{"formula": "Mn5Si3-type Zr5Si3", "sg": "P63/mcm", "case": "600 K", "xc": "r²SCAN", "cutoff frequency for 50% of the phonon heat transport [1/cm]": 75, "cutoff frequency for 90% of the phonon heat transport [1/cm]": 209}
{"formula": "ruthenium disulfide", "sg": "Pnnm", "case": "600 K", "xc": "r²SCAN", "cutoff frequency for 50% of the phonon heat transport [1/cm]": 122, "cutoff frequency for 90% of the phonon heat transport [1/cm]": 272}
{"formula": "Ca5Ga2N4", "sg": "Cmce", "case": "600 K", "xc": "r²SCAN", "cutoff frequency for 50% of the phonon heat transport [1/cm]": 60, "cutoff frequency for 90% of the phonon heat transport [1/cm]": 194}
{"formula": "KLaO2", "sg": "R-3m", "case": "at 300 K", "xc": "r²SCAN", "cutoff frequency for 50% of the phonon heat transport [1/cm]": 67, "cutoff frequency for 90% of the phonon heat transport [1/cm]": 158}
{"formula": "monoclinic Gd2MoO6", "case": "600 K", "xc": "r²SCAN", "cutoff frequency for 50% of the phonon heat transport [1/cm]": 52, "cutoff frequency for 90% of the phonon heat transport [1/cm]": 291}
{"formula": "Ba2FeS3", "sg": "Pnma", "case": "at 300 K", "xc": "r²SCAN+rVV10", "cutoff frequency for 50% of the phonon heat transport [1/cm]": 40, "cutoff frequency for 90% of the phonon heat transport [1/cm]": 92}
{"formula": "perovskite LuGaO3", "case": "300 K", "xc": "r²SCAN", "cutoff frequency for 50% of the phonon heat transport [1/cm]": 61, "cutoff frequency for 90% of the phonon heat transport [1/cm]": 235}
{"formula": "AgMg2GaS4", "sg": "I-42m", "case": "at 600 K", "xc": "r²SCAN", "cutoff frequency for 50% of the phonon heat transport [1/cm]": 36, "cutoff frequency for 90% of the phonon heat transport [1/cm]": 153}
{"formula": "Cs2BeCrS4", "sg": "Fddd", "case": "300 K", "xc": "r²SCAN+rVV10", "cutoff frequency for 50% of the phonon heat transport [1/cm]": 39, "cutoff frequency for 90% of the phonon heat transport [1/cm]": 222}
{"formula": "NaDyNiWO6", "sg": "P21", "case": "at 600 K", "xc": "r²SCAN+U", "cutoff frequency for 50% of the phonon heat transport [1/cm]": 50, "cutoff frequency for 90% of the phonon heat transport [1/cm]": 162}
{"formula": "Zn2Sc2O5", "sg": "R3m", "case": "300 K", "xc": "r²SCAN", "cutoff frequency for 50% of the phonon heat transport [1/cm]": 80, "cutoff frequency for 90% of the phonon heat transport [1/cm]": 229}
{"formula": "La7Mo7O30", "sg": "R-3", "case": "300 K", "xc": "r²SCAN+U", "cutoff frequency for 50% of the phonon heat transport [1/cm]": 41, "cutoff frequency for 90% of the phonon heat transport [1/cm]": 154}
{"formula": "silicon pyrophosphate", "sg": "P21/c", "case": "600 K", "xc": "r²SCAN", "cutoff frequency for 50% of the phonon heat transport [1/cm]": 118, "cutoff frequency for 90% of the phonon heat transport [1/cm]": 381}
{"formula": "RhSiTe3", "sg": "R-3", "case": "300 K", "xc": "r²SCAN+rVV10", "cutoff frequency for 50% of the phonon heat transport [1/cm]": 41, "cutoff frequency for 90% of the phonon heat transport [1/cm]": 80}
{"formula": "Ca2SiF8", "sg": "C2/m", "case": "600 K", "xc": "r²SCAN", "cutoff frequency for 50% of the phonon heat transport [1/cm]": 79, "cutoff frequency for 90% of the phonon heat transport [1/cm]": 285}
{"formula": "CdAl4O7", "sg": "C2/c", "case": "300 K", "xc": "r²SCAN", "cutoff frequency for 50% of the phonon heat transport [1/cm]": 65, "cutoff frequency for 90% of the phonon heat transport [1/cm]": 304}
{"formula": "2H-MoS2", "sg": "P63/mmc", "case": "at 300 K", "xc": "r²SCAN+rVV10", "cutoff frequency for 50% of the phonon heat transport [1/cm]": 104, "cutoff frequency for 90% of the phonon heat transport [1/cm]": 165}
{"formula": "NaYSiS4", "sg": "P21", "case": "300 K", "xc": "r²SCAN", "cutoff frequency for 50% of the phonon heat transport [1/cm]": 39, "cutoff frequency for 90% of the phonon heat transport [1/cm]": 256}
{"formula": "Sr2HfS4", "sg": "Pbam", "case": "300 K", "xc": "r²SCAN+rVV10", "cutoff frequency for 50% of the phonon heat transport [1/cm]": 51, "cutoff frequency for 90% of the phonon heat transport [1/cm]": 143}
{"formula": "Ti2Cu", "sg": "I4/mmm", "case": "300 K", "xc": "r²SCAN", "cutoff frequency for 50% of the phonon heat transport [1/cm]": 83, "cutoff frequency for 90% of the phonon heat transport [1/cm]": 222}
{"formula": "Cd4TeSe3", "sg": "R3m", "case": "300 K", "xc": "r²SCAN+rVV10", "cutoff frequency for 50% of the phonon heat transport [1/cm]": 27, "cutoff frequency for 90% of the phonon heat transport [1/cm]": 76}
{"formula": "BaSrMnO4", "sg": "I4mm", "case": "300 K", "xc": "r²SCAN+U", "cutoff frequency for 50% of the phonon heat transport [1/cm]": 66, "cutoff frequency for 90% of the phonon heat transport [1/cm]": 275}
{"formula": "3R-molybdenum diselenide", "case": "300 K", "xc": "r²SCAN+rVV10", "cutoff frequency for 50% of the phonon heat transport [1/cm]": 63, "cutoff frequency for 90% of the phonon heat transport [1/cm]": 126}
{"formula": "manganese cordierite Mn2Al4Si5O18", "case": "600 K", "xc": "r²SCAN+U", "cutoff frequency for 50% of the phonon heat transport [1/cm]": 58, "cutoff frequency for 90% of the phonon heat transport [1/cm]": 290}
{"formula": "CoTeO4", "sg": "P2/m", "case": "600 K", "xc": "r²SCAN+U+rVV10", "cutoff frequency for 50% of the phonon heat transport [1/cm]": 80, "cutoff frequency for 90% of the phonon heat transport [1/cm]": 276}
{"formula": "CuCrSnS4", "sg": "Imma", "case": "600 K", "xc": "r²SCAN", "cutoff frequency for 50% of the phonon heat transport [1/cm]": 42, "cutoff frequency for 90% of the phonon heat transport [1/cm]": 98}
{"formula": "boron phosphide", "sg": "R-3m", "case": "600 K", "xc": "r²SCAN", "cutoff frequency for 50% of the phonon heat transport [1/cm]": 208, "cutoff frequency for 90% of the phonon heat transport [1/cm]": 360}
{"formula": "MoAl12", "sg": "Im-3", "case": "at 300 K", "xc": "r²SCAN", "cutoff frequency for 50% of the phonon heat transport [1/cm]": 92, "cutoff frequency for 90% of the phonon heat transport [1/cm]": 252}
{"formula": "Ga2SiTe", "sg": "I-42d", "case": "at 300 K", "xc": "r²SCAN+rVV10", "cutoff frequency for 50% of the phonon heat transport [1/cm]": 42, "cutoff frequency for 90% of the phonon heat transport [1/cm]": 103}
{"formula": "BaSr2Si3O9", "sg": "P-1", "case": "300 K", "xc": "r²SCAN", "cutoff frequency for 50% of the phonon heat transport [1/cm]": 48, "cutoff frequency for 90% of the phonon heat transport [1/cm]": 197}
{"formula": "Zn2Ge2AsP3", "sg": "C2", "case": "600 K", "xc": "r²SCAN", "cutoff frequency for 50% of the phonon heat transport [1/cm]": 49, "cutoff frequency for 90% of the phonon heat transport [1/cm]": 106}
{"formula": "scheelite-type europium(II) molybdate", "case": "600 K", "xc": "r²SCAN", "cutoff frequency for 50% of the phonon heat transport [1/cm]": 57, "cutoff frequency for 90% of the phonon heat transport [1/cm]": 269}